First-principles data

When the band of the C-H stretch of CH3 bonded to N (one mode per cell) at the reacting site before the step N-Hf(NH2)(NEtMe)2* + NH3 → N-Hf(NH2)2(NEtMe)* + HNEtMe (earlier: Hf(NEtMe)4 binds at N-H and loses NEtMe as HNEtMe, then NH3 replaces the grafted group's NEtMe with NH2, releasing HNEtMe) on β-Si3N4(0001) with 6.0 NH2 and 6.0 NH per nm² (1.5 nm² cell) is calculated with PBEsol, the avg. bond length (stretching bonds) is 1.104 Å.

We ran HSE06//r2SCAN+rVV10 on the reaction HCl(g) → HCl(surface, split or whole) on rearranged model of free-OH-bearing amorphous SiO2 with HCl adsorbed at an areal density of 5.5 nm⁻² (1.45 nm² slab cell) (remark: not checked against measurements; a rebuilt layer, which a real surface needn't reach; its edge-sharing tetrahedra may be unusually reactive; one patch of a glass that a learned potential made) and found that its mean differential reaction energy over the range from zero to this coverage is -0.67 eV and its avg. reaction energy, initial coverage 4.1 nm⁻², final coverage as stated is -0.29 eV.

We ran r2SCAN with HSE06 band edges on interstitial C in MgZnO2 [Pmc21] (an ordered alloy) (remark: a lower state may be missing; the host's gap may be too narrow) and found that its charge-state transition level (+1/0) referenced to the VBM is 2.88 eV and its charge-state transition level (+1/0) under the CBM is 0.98 eV.

When cleavage on the (111) plane of CdS [F-43m] (cut between atomic planes 2.54 Å apart, with Cd outermost on one side and S on the other) is calculated with r2SCAN, the rigid decohesion energy at an opening of 0.15 Å is 0.058 J/m², the rigid decohesion energy at an opening of 0.3 Å is 0.192 J/m², the rigid decohesion energy at an opening of 0.45 Å is 0.364 J/m², the rigid decohesion energy at an opening of 0.6 Å is 0.551 J/m², the rigid decohesion energy at an opening of 0.8 Å is 0.801 J/m² and the rigid decohesion energy at an opening of 1.05 Å is 1.092 J/m².

When an O atom (bonded to 2 In and 2 Zn; 3.19 Å from the defect) at an O vacancy holding one H (charge +1; as H on metal; the missing O was bonded to 1 In and 3 Zn; nearest metals Zn at 2.0 Å, In at 2.2 Å, Zn at 2.3 Å, In at 3.0 Å and Zn at 3.1 Å) in amorphous In-Zn oxide (In:Zn = 1:1) is calculated with r2SCAN (remark: not checked against measurements; a learned potential made the glass; includes a lasting rearrangement of the glass; without the cell's charged background, about 0.2 eV higher per unit of positive charge; with the core hole its sign may differ), the O 1s binding energy shift in the initial-state approximation, relative to the O mean in the pristine film is 0.15 eV and the initial-state O 1s core-level binding energy shift relative to the same atom in the defect-free structure is 0.15 eV.

When an isolated Ag adatom at the A-type step (square microfacet) of Pd(111) is calculated with transition-state theory on r2SCAN+rVV10 with PBEsol's prefactor (remark: this method missed its lab check on barriers; the slab's magnetism may be an artefact; only a scale, as the barrier is under 3 kT), the rate constant k(100 °C) per path for terrace hops is 8.4e+10 s⁻¹, the rate constant k(250 °C) per path for terrace hops is 1.9e+11 s⁻¹ and the rate constant k(400 °C) per path for terrace hops is 3e+11 s⁻¹.

We ran r2SCAN+rVV10 on rescaled r2SCAN geometries on F bound to the N vacancy in hexagonal NbN [P-6m2, No. 187] (F neighboring 6 Nb and 8 N, vacancy creation included, reference states: F2(g) for added F, elemental nitrogen for removed N) (remark: not checked against measurements) and found that its E_sol (no ZPE) is 1.29 eV and its solution energy including r2SCAN zero-point energy is 1.32 eV.

When the reaction Et* + H* → C2H6 (ligand's removal by adsorbed hydrogen; following C2H6 → Et* + H*) on clean tungsten (110) surface (in-plane supercell area 1.13 nm²) is calculated with transition-state theory on rev-vdW-DF2//r2SCAN+rVV10 (remark: not checked against measurements), the log10 k (k in s⁻¹) at 100 °C is -5.1, the log10 k (k in s⁻¹) at 200 °C is -0.9, the log10 k (k in s⁻¹) at 300 °C is 1.8 and the log10 k (k in s⁻¹) at 400 °C is 3.8.

We ran PBE0-D3(BJ)/SMD//B3LYP-D4 on the aqueous cleavage of the Si-P bond of SiF3-PH2 (a cluster model of phosphorus-doped silicon) by HF (3 additional explicit water molecules, 1 M etchant, associative mechanism) (remark: this method missed its lab check; the change with temperature is unreliable) and found that its log10 of the Eyring rate constant per bond (s⁻¹) at 80 °C and 1 M etchant is 5.8.

When adsorbed SiH2I2 on the Si-terminated (110) surface of Mo3Si at a preadsorbed Si coverage of 8.9 atoms nm⁻² (slab cell with a surface area of 1.35 nm²) is calculated with RPBE//rev-vdW-DF2 (remark: the same calculation in rev-vdW-DF2 missed its lab check on clean surfaces), the chemisorption or physisorption energy (negative if bound) is 0.27 eV.

When a zero-bias MIM junction of FE Hf0.5Zr0.5O2(111) (Pca2_1) with Re(0001) on both sides (cation-ordered monodomain film of 6 cation layers, hcp Re electrodes strained to the film lattice, sharp interfaces, P relative to cubic fluorite) is calculated with TASK on r2SCAN+rVV10 geometries (remark: the same calculation in HSE06 missed its lab check), the n-type Schottky barrier with polarisation pointing away from the interface is 1.98 eV, the electron SBH at the interface on the head side of the polarization vector is 2.13 eV, the hole barrier height for polarization directed away from the interface is 3.33 eV and the hole injection barrier at the electrode to which the polarization points is 3.19 eV.

We ran RPBE on r2SCAN+rVV10 geometries on the short-circuited Pt/o-Hf0.5Zr0.5O2/Pt heterostructure (polar Pca2_1 phase, all layers (111)-oriented) (6 cation planes thick, ordered alloy, fcc Pt strained to fit the film, abrupt single-domain model, polarization counted from cubic fluorite, with 1/2 H added for each outermost cation at its top interface, polarized toward the top interface) (remark: the same calculation in HSE06 missed its lab check; an electrode reconstructed) and found that its n-type Schottky barrier with polarisation pointing away from the interface is 2.15 eV, its electron SBH at the interface on the head side of the polarization vector is 1.94 eV, its hole barrier height for polarization directed away from the interface is 1.99 eV and its hole injection barrier at the electrode to which the polarization points is 2.20 eV.

We ran RPBE//rev-vdW-DF2 on the reaction Rh(hfac)(CO)2* → Rh(CO)2* + hfac* on Rh(211) precovered with 5.6 CH3 per nm² (1.78 nm² cell, hfac: hexafluoroacetylacetonate) (remark: a lower path may have been missed; only an estimate, as no saddle converged; DFT didn't follow the whole path) and found that its apparent activation barrier, referenced to the gas-phase reactant is 2.99 eV.

When the B_C–Mg_Si pair in 4H-SiC [P6_3mc, No. 186] (hk pair with h on the Si sublattice and k on the C sublattice, net magnetic moment 1 μB when the charge is 0 and 0 μB when it is -1) is calculated with DD-r2SCAN (remark: one charge is never the lowest (negative U)), the ΔQ (0/-1) is 0.80 amu^½ Å and the largest atomic displacement between the 0 and -1 charge states is 0.08 Å.

We ran r2SCAN+rVV10 on the reaction Si-Si + NH3 → Si-NH2 + H-Si of one molecule with one Si-Si bond in silicon-rich hydrogenated amorphous silicon nitride (SiN:H) with 13% H (modelled as Si52N56H16) (at one 2.37 Å bond picked as typical, with the attacked Si bonded to 2 N and 2 Si, and the leaving Si to 1 H, 2 N and 1 Si at angles of 100°, 114° and 119° to the bond) (remark: the glass is a bond-switching model) and found that its zero-point energy correction to the pre-reaction complex energy (relative to the free gas and the empty glass) is 0.07 eV.

When orthorhombic NiSi (100) [Pnma, No. 62] (MnP-type structure, axes b < a < c, 15.3 Å slab, with a stepped cut in a cell of 6.49 × 6.49 Å at 118°, on one of the slab's two faces, for the Si atom 0.68 Å below the outermost atom) is calculated with r2SCAN (remark: may depend on the slab's thickness), the net Bader charge is 0.47 e and the d_min(Si-Ni) is 2.251 Å.

We ran rev-vdW-DF2 on the reaction Si2H6* → 2 SiH3* on Si-terminated tetragonal MoSi2(112) precovered with 16.9 F per nm² (1.24 nm² cell) (remark: this method missed its lab check on clean surfaces' barriers; the layer has a lower arrangement that the search missed; the surface itself rearranges; the layer rearranges into a higher form than its reference, and a lower one may exist; may include a further rebuilding of the surface; only an estimate, as no saddle converged; it binds differently on the clean surface) and found that its transition-state destabilization relative to the clean surface, both energies referenced to the gas (positive = less stable) is 3.45 eV.

When bulk GaSb (F-43m) in which 3.12% of the antimony sites are occupied by tellurium (impurity density 5.5×10²⁰ cm⁻³) (neutral dopants in a periodic supercell, lattice constants fixed at the undoped r2SCAN+rVV10 values, without SOC) is calculated with r2SCAN (remark: not checked against measurements), the EF − EC (rigid-band approximation, undoped host at the same electron concentration) is 0.544 eV and the N(EF) of the undoped host with rigid bands filled to the same electron concentration is 3e+21 per eV per cm³.

We ran PBEsol on HSE06 geometries on the Cl_O–Ga_Zr pair in monoclinic ZrO2 [P2_1/c, No. 14] (charge -1, spin 1/2, on the O site with 3 Zr at a mean 2.09 Å, about C1 symmetry, nucleus: Zr with 7 O at 2.05 to 2.30 Å, 5.64 Å from the atom with the most spin) (remark: hardly checked against measurements for such a metal; this charge is never the stable one; the orbital term is left out, and may be large; the isotropic part lacks core polarization) and found that its b(⁹¹Zr) (axial hf coupling, A∥ = a + 2b) is 0.56 MHz.

We ran HSE06-D3(BJ)//r2SCAN+rVV10 on the reaction Cl* + H* → HCl(g) (recombinative desorption) at neighbouring atoms of two dimers in one row (Ge-Cl and Ge-H) on otherwise clean germanium(001)-2×1 with one phosphorus atom bonded to the first atom as its dimer partner (in-plane supercell area 2.56 nm²) (remark: r2SCAN+rVV10 missed its lab check on barriers; its electronic state is in doubt) and found that its overall activation energy, largest rise from any state to a later one, with desorption included is 2.11 eV.

When the product complex of the gas-phase ligand exchange Rh(CH2CHCH2)3 + Al(N(CH3)2)3 → Rh(CH2CHCH2)2(N(CH3)2) + Al(CH2CHCH2)(N(CH3)2)2 (singlet) is calculated with ωB97X-D3(BJ), the r_Rh–C (bond cleaved in the reaction) is 4.06 Å, the rhodium-carbon bond order from Mayer analysis for the bond that the reaction breaks is 0.00, the r_Al–N (bond cleaved in the reaction) is 1.91 Å, the aluminum-nitrogen bond order from Mayer analysis for the bond that the reaction breaks is 0.69, the Rh-N bond distance (bond that forms during the reaction) is 2.21 Å and the Mayer bond order of the Rh–N bond formed in the reaction is 0.36.

We ran HSE06 on Ti_Mo in freestanding 1L MoS2 (2H phase, biaxial strain ε = +4%) (remark: may be a broken-symmetry spin state; such sites, shapes and spins missed their lab check) and found that its net magnetic moment from spin at q = 0 is 0.0 Bohr magnetons.

When Cr_Al in AlN (charge +2, spin 1/2, about Cs symmetry, nucleus: Cr with 4 N at 1.79 to 1.81 Å, part of the defect and with the most spin) is calculated with r2SCAN on HSE06 geometries (remark: transition-metal guests' couplings missed their lab check; the orbital term is left out, and may be large; in a test radical the isotropic part was over 25% off the all-electron value), the chromium-53 anisotropic hyperfine coupling T (A∥ = a_iso + 2T) is 22.2 MHz.

When Ti(C6H4O2)2(OH)(H2O)⁻ (aq) (distorted octahedral, singlet, ligand bound by 4 phenolic O; ligand, in any protonation state: catecholate) is calculated with ωB97M-V/SMD//B3LYP-D4 with no outer waters, the lowest Wiberg bond order from Ti to the ligand's phenolic O is 0.59, the highest Wiberg bond order from Ti to the ligand's phenolic O is 0.71, the Ti–OH Wiberg bond index is 0.89 and the Wiberg bond order between Ti and coordinated water is 0.30.

When the complexation of aqueous WO(OH)3(H2O)2 by C2H2O4 to form WO(C2O4)(OH)(H2O)2 plus 2 H2O (ligand, in any protonation state: oxalate) is calculated with r2SCAN-D4/SMD//B3LYP-D4 with 12 explicit outer waters (remark: not checked against measurements, and ωB97M-V/SMD's mean absolute error on binding constants is 2.5 log units), the log K at 25 °C is 5.2.

We ran r2SCAN on interstitially incorporated Ni in amorphous MgSiO3 (charge state +2, averaged over the lowest-energy site in each cell) (remark: a learned potential made the glass) and found that its electrons lost by Ni according to Bader charge analysis is 1.26 e and its total magnetic moment is 2 Bohr magnetons.

When interstitial Mn in zinc-blende SiGe [F-43m] (an ordered alloy, charge +2, spin 5/2, about Td symmetry, nucleus: Mn with 4 Si at 2.51 to 2.52 Å and 6 Ge at 2.83 Å, part of the defect and with the most spin) is calculated with HSE06 (remark: transition-metal guests' couplings missed their lab check; the orbital term is left out, and may be large), the lowest-magnitude ⁵⁵Mn principal HFCC Aii is -92.3 MHz, the ⁵⁵Mn principal hyperfine coupling constant of intermediate magnitude is -92.3 MHz, the largest-magnitude principal value of the ⁵⁵Mn hyperfine tensor is -92.3 MHz and the core-polarisation part of the ⁵⁵Mn Fermi contact term is -210 MHz.

When an O atom (neighbours Ga at 1.81 Å (which has 4 O), In at 2.11 Å (5 O), In at 2.16 Å (6 O)) in amorphous In-Ga-Zn oxide (In:Ga:Zn = 3:2:1) (defect-free, quenched sample 3, 1 eV broadening, energy scale calibrated to ZnO's measured peak) is calculated with r2SCAN with a full core hole (remark: such values missed their lab check; a learned potential made the glass), the O K-edge absorption onset at a cross section of 0.25 Mb is 531.98 eV, the center of gravity of the O K-edge absorption from 528 to 548 eV is 538.32 eV, the photon energy of the 1st of 4 absorption maxima at the oxygen K edge is 534.0 eV, the O K-edge XAS peak position (peak 2 of 4) is 537.5 eV, the O K-edge photoabsorption peak location (no. 3 of 4) is 539.4 eV and the 4th peak energy in O K-XANES (of 4 peaks) is 543.5 eV.

When interstitial O in MgZn3Se4 [P-43m] (an ordered alloy, with the pure elements as reservoirs) is calculated with rev-vdW-DF2 with HSE06 band edges (remark: a lower state may be missing; not checked against measurements), the defect formation energy with EF halfway between the VBM and CBM is -0.46 eV and the stable charge state q at midgap EF is 0.00 e.

We ran r2SCAN on Fe_Pb in orthorhombic PbZrO3 [Pbam, No. 55] (site 4g, CN = 4 (O), d_avg = 2.50 Å) and found that its dNN(Fe–O) at q = +3 is 1.80 Å, its magnitude of the Fe displacement from its lattice site for defect charge +3 is 1.91 Å, its dNN(Fe–O) at q = +2 is 1.80 Å, its magnitude of the Fe displacement from its lattice site for defect charge +2 is 1.49 Å, its dNN(Fe–O) at q = +1 is 1.82 Å and its magnitude of the Fe displacement from its lattice site for defect charge +1 is 1.34 Å.

We ran r2SCAN molecular dynamics on the recoil ejection of GeF2 from the surface of HF/Ge(100) at a coverage of 6.3 HF per nm² (starting from the clean p(2×2) buckled-dimer surface) (single trajectory, recoil energy 3.928 eV, whole GeF2 group kicked along the outward surface normal, 2 Ge–Ge bonds to the surface, group's Ge atom 3.38 Å below the topmost atom, 1.28 nm² cell, 0 K) and found that its kinetic energy of GeF2 along the surface normal at t = 391.3 fs is 0.23 eV, its kinetic energy of GeF2 along the surface normal at t = 470.8 fs is 0.20 eV and its kinetic energy of GeF2 along the surface normal at t = 557.8 fs is 0.18 eV.

We ran r2SCAN on an O vacancy close to the SiO2/Si0.25Ge0.75(001) interface, with unstrained Si0.25Ge0.75 (within non-crystalline SiO2, 0.0 Å from interface no. 1) (remark: one site in one model; shallow levels aren't counted) and found that its lowest-energy charge state over the entire Si0.25Ge0.75 bandgap is 0.00 e.